DFT results

When C$_{30}$H$_{22}$ (space group P$\bar{1}$) is calculated with r2SCAN+rVV10, the bulk over shear modulus is 2.62, the longitudinal sound speed is 3.51 km/s, the transverse sound speed is 1.76 km/s, the mean sound speed is 1.98 km/s, the Debye temperature is 280 K and the minimum lattice thermal conductivity is 0.89 W/(m K).

We ran r2SCAN meta-GGA on Hf$_2$Rh$_3$In$_2$ (space group R$\bar{3}$m) (remark: metallic, and in good metals electrons carry most of the heat) and found that its bulk over shear modulus is 2.53, its longitudinal sound speed is 4.44 km/s, its transverse sound speed is 2.26 km/s, its mean sound speed is 2.53 km/s, its Debye temperature is 285 K and its minimum lattice thermal conductivity is 0.71 W/(m K).

When Sr$_2$Zn$_3$Si (space group Fmmm) is calculated with r2SCAN meta-GGA (remark: metallic, and in good metals electrons carry most of the heat), the bulk over shear modulus is 1.54, the longitudinal sound speed is 4.32 km/s, the transverse sound speed is 2.55 km/s, the mean sound speed is 2.83 km/s, the Debye temperature is 290 K and the minimum lattice thermal conductivity is 0.62 W/(m K).

When L21 Fe$_2$VGe is calculated with r2SCAN meta-GGA (remark: metallic, and in good metals electrons carry most of the heat), the bulk over shear modulus is 1.75, the longitudinal sound speed is 6.24 km/s, the transverse sound speed is 3.56 km/s, the mean sound speed is 3.95 km/s, the Debye temperature is 516 K and the minimum lattice thermal conductivity is 1.4 W/(m K).

We ran r2SCAN meta-GGA on Ba$_3$InB$_9$O$_{18}$ (space group P6$_3$/m) and found that its bulk over shear modulus is 1.88, its longitudinal sound speed is 5.11 km/s, its transverse sound speed is 2.85 km/s, its mean sound speed is 3.17 km/s, its Debye temperature is 414 K and its minimum lattice thermal conductivity is 1.2 W/(m K).

We ran r2SCAN meta-GGA on Ti6RhAs2 (space group P-62m) (remark: metallic, and in good metals electrons carry most of the heat) and found that its bulk over shear modulus is 1.91, its longitudinal sound speed is 6.40 km/s, its transverse sound speed is 3.55 km/s, its mean sound speed is 3.96 km/s, its Debye temperature is 467 K and its minimum lattice thermal conductivity is 1.2 W/(m K).

We ran r2SCAN+rVV10 on NaAuBr$_4$·2H$_2$O (space group Pnma) and found that its bulk over shear modulus is 2.63, its longitudinal sound speed is 2.47 km/s, its transverse sound speed is 1.24 km/s, its mean sound speed is 1.39 km/s, its Debye temperature is 158 K and its minimum lattice thermal conductivity is 0.40 W/(m K).

When FeVMoO$_7$ (space group P$\bar{1}$) is calculated with r2SCAN+U, the bulk over shear modulus is 3.05, the longitudinal sound speed is 5.51 km/s, the transverse sound speed is 2.63 km/s, the mean sound speed is 2.96 km/s, the Debye temperature is 362 K and the minimum lattice thermal conductivity is 1.0 W/(m K).

We ran r2SCAN meta-GGA on Sr$_5$Ge$_2$N$_6$ (space group C2/c) and found that its bulk over shear modulus is 2.28, its longitudinal sound speed is 5.16 km/s, its transverse sound speed is 2.72 km/s, its mean sound speed is 3.04 km/s, its Debye temperature is 349 K and its minimum lattice thermal conductivity is 0.88 W/(m K).

We ran r2SCAN+rVV10 on RbBaPS$_4$ (space group Pnma) and found that its bulk over shear modulus is 2.12, its longitudinal sound speed is 3.47 km/s, its transverse sound speed is 1.87 km/s, its mean sound speed is 2.08 km/s, its Debye temperature is 205 K and its minimum lattice thermal conductivity is 0.44 W/(m K).

We ran r2SCAN meta-GGA on Ir$_2$PdZn$_8$ (space group Immm) (remark: metallic, and in good metals electrons carry most of the heat) and found that its bulk over shear modulus is 4.21, its longitudinal sound speed is 4.15 km/s, its transverse sound speed is 1.76 km/s, its mean sound speed is 1.99 km/s, its Debye temperature is 244 K and its minimum lattice thermal conductivity is 0.72 W/(m K).

We ran r2SCAN+rVV10 on Sr6PdN (space group C2/m) (remark: metallic, and in good metals electrons carry most of the heat) and found that its bulk over shear modulus is 1.75, its longitudinal sound speed is 3.21 km/s, its transverse sound speed is 1.83 km/s, its mean sound speed is 2.03 km/s, its Debye temperature is 180 K and its minimum lattice thermal conductivity is 0.34 W/(m K).

We ran r2SCAN meta-GGA on TeSO4 (space group Cc) and found that its bulk over shear modulus is 1.31, its longitudinal sound speed is 3.52 km/s, its transverse sound speed is 2.16 km/s, its mean sound speed is 2.39 km/s, its Debye temperature is 288 K and its minimum lattice thermal conductivity is 0.71 W/(m K).

We ran r2SCAN meta-GGA on MgZrZn4 (space group P6/mmm) (remark: metallic, and in good metals electrons carry most of the heat) and found that its bulk over shear modulus is 1.53, its longitudinal sound speed is 4.90 km/s, its transverse sound speed is 2.89 km/s, its mean sound speed is 3.20 km/s, its Debye temperature is 373 K and its minimum lattice thermal conductivity is 0.91 W/(m K).

When La$_5$Mg (space group R32) is calculated with r2SCAN meta-GGA (remark: metallic, and in good metals electrons carry most of the heat), the bulk over shear modulus is 1.86, the longitudinal sound speed is 2.70 km/s, the transverse sound speed is 1.51 km/s, the mean sound speed is 1.68 km/s, the Debye temperature is 153 K and the minimum lattice thermal conductivity is 0.30 W/(m K).

When V$_6$SnAs (space group Pm$\bar{3}$) is calculated with r2SCAN meta-GGA (remark: metallic, and in good metals electrons carry most of the heat), the bulk over shear modulus is 2.09, the longitudinal sound speed is 6.47 km/s, the transverse sound speed is 3.50 km/s, the mean sound speed is 3.90 km/s, the Debye temperature is 482 K and the minimum lattice thermal conductivity is 1.3 W/(m K).